Simulation summary

* TmCo2In7 [No. 139]: PBE cell volume per atom 21.8 A^3/atom
* Nb8Mn2Cu5 [P42/mnm]: PBE lattice parameter a 9.562 Å, lattice constant c 5.148 Å
* anatase TiO2, +4.5% shear strain between [110] and [001]: PBEsol (remark: doubtful: the differences between the cells may be largely numerical noise or rounding) minimum optical phonon frequency ω_min at the Γ point (imaginary modes negative) 139.4 cm^-1
* RuFeSe4 [No. 10]: MACE-MPA-0 (machine-learned potential) minimum optical phonon frequency ω_min at the Γ point (imaginary modes negative) 105.0 cm^-1
* Pb2ZrTiO6 [No. 123]: PBEsol m_e* 0.27 m_0
* Sr2ScBiO6 [No. 123]: SevenNet-l3i5+D3(BJ) (machine-learned potential) minimum optical phonon frequency ω_min at the Γ point (imaginary modes negative) -74.01 cm^-1
* Cd2Zn3S5 [No. 160], +2.4% biaxial strain in the (0001) plane: PBE cell volume per atom 23.4 A^3/atom
* Sr2FeVO6 [P4/mmm], on the lattice of Ca2FeVO6: PBE DOS within ~0.2 eV of E_F 0.255 states/eV per atom, spin polarization P close to the Fermi level -44.31 %, maximum local spin moment 2.304 Bohr magnetons
* MnFeAl2Sn2 [P-4m2], -3.6% biaxial strain in the (001) plane: MACE-MPA-0 (machine-learned potential) E_strain 18.50 meV atom⁻¹, mean in-plane stress σ_∥ (positive = tensile) -4.984 GPa
* BiSbTe3, sheet, +1.5% biaxial strain in its plane: HSE06 (remark: doubtful) ionization potential 5.53 eV
* Ni2GeSi [Pmn21], -1.2% uniaxial strain along [001]: PBEsol theoretical energy gap 0.00 eV
* fluorite-type RuO2: SCAN (remark: doubtful: it includes the strain energy of another functional's geometry) total energy with respect to the rutile-type structure 155.5 meV atom⁻¹
* hcp Ti, +2.4% biaxial strain in the (0001) plane: PBEsol strain along the (0001) plane normal -1.903 %
* Fe2CoNi [No. 123], -1.5% biaxial strain in the (001) plane: PBE cell volume per atom 11.5 A^3/atom
* fluorite-type Al2Cu [Fm-3m], +1.5% biaxial strain in the (001) plane: PBE (remark: without LO-TO splitting) highest Γ-point phonon frequency 290 cm^-1
* PbSi2 [No. 156]: r2SCAN D_calc 5.584 g/cm3, mean nearest-neighbour (NN) spacing 2.476 Å, lattice parameter a 4.164 Å, lattice constant c 20.86 Å, Pb-site bond length averaged over the 4 nearest neighbours 2.667 Å